First-principles data

- ZnCu₄Ir (#65): r2SCAN atomic volume 12 Å³ per atom
- Mn₄Na₈O₁₁ (#1): r2SCAN+U atomic volume 11 Å³ per atom
- AlRu₃Y₂ (#166): r2SCAN atomic volume 18 Å³ per atom
- YNbB3 (P21/m): r2SCAN atomic volume 12 Å³ per atom
- BiPt₂Zr₂ (#127): r2SCAN atomic volume 20 Å³ per atom
- Rh₄NiCa₂As₃ (#115): r2SCAN atomic volume 17 Å³ per atom
- Ca4Mg3Al (P4/mmm): r2SCAN atomic volume 30 Å³ per atom
- Rh₅BaSb₃ (#63): r2SCAN atomic volume 20 Å³ per atom
- U₃CeK₃S₈ (#166): r2SCAN+rVV10 atomic volume 29 Å³ per atom
- Cu2NpSb2O4Se2 (C2/m): r2SCAN atomic volume 16 Å³ per atom
- Sr2PdRhO6 (C2/m): r2SCAN atomic volume 12 Å³ per atom
- In₄Ni₂YCa (#38): r2SCAN atomic volume 21 Å³ per atom
- GaMn₂C (#160): r2SCAN atomic volume 11 Å³ per atom
- ZnK₆F₁₂ (#148): r2SCAN atomic volume 18 Å³ per atom
- YPbNaCl₆ (#163): r2SCAN+rVV10 atomic volume 28 Å³ per atom
- C₇H₆N₂O₂S (#33): r2SCAN+rVV10 atomic volume 11 Å³ per atom